Calculations on the reaction MoO2(acac)2(g) + 6 SiH(CH3)3(g) → Mo(s) + 6 Si(CH3)3(OH)(g) + 5/2 CHCCCH(g) + 9/2 H2(g) (acac: acetylacetonate) with CCSD(T) with measured sublimation enthalpies yield a reaction enthalpy at 298 K of 3.81 eV. Calculations on the reaction Ru(EtCp)(dmpd)(g) + 4 CH3CH2OH(g) → Ru(s) + 4 CH3CHO(g) + 7 C2H4(g) (dmpd: 2,4-dimethylpentadienyl) with ωB97M(2) with measured sublimation enthalpies (remark: the same calculation in ωB97M-V missed its lab check) yield a reaction enthalpy at 298 K of 5.97 eV.